Crystal; Space group; Theory; Remark; net spin moment [μ_B/atom]
Cs3NbO6; P1; DFT (r2SCAN); -; 0.00
Cs2TeSe4; Cmcm; r2SCAN+rVV10; -; 0.00
AcRa2SbO6; P21; hybrid DFT (HSE06); -; 0.00
Fe2CuS6; Pmn21; DFT (PBE); -; 0.00
Ba5PdCd2; Fmmm; DFT (r2SCAN); -; 0.02
VNbC2; R-3m; DFT (r2SCAN); -; 0.00
Ti3Rb4F13; I-4m2; r2SCAN+U; the magnetic order is undecided; 0.15
Nb4RuN3H2; P-6m2; DFT (r2SCAN); -; 0.00